r2SCAN+rVV10 predicts that an O atom (in C3H6O2; bonded to H and C) of reacted EtCOOH (inserted into a surface Si-Si bond) on dimerized Si(100) (2×1) with a monolayer of Cl, one on each dimer atom (coverage 0.85 per nm²) (remark: other products may be lower) has a length of the O–H bond of 0.97 Å, a length of the O–C bond of 1.41 Å and a height above the topmost non-hydrogen atom of the adsorbate-free surface of -0.4 Å.
r2SCAN+rVV10 predicts that an O atom (in C2H6InO3; bonded to H and O; accepting 2 H bonds from O, donating an H bond to O) of the adsorbed product of the step O-InMe2* + O3 → O-InMe(CH2-OOOH)* (earlier: InMe3 binds at O-H and loses Me as CH4) on α-cristobalite SiO2(101) with 4.9 single silanols per nm² (coverage 0.61 per nm²) (remark: the product may have lower forms) has a length of the O–H bond of 1.02 Å, an interatomic distance between bonded O atoms of 1.45 Å, a shortest H···acceptor distance among hydrogen bonds accepted from O of 1.83 Å, a length of the hydrogen bond donated to oxygen, measured between H and the acceptor of 1.55 Å and a height above the topmost non-hydrogen atom of the adsorbate-free surface of 1.0 Å.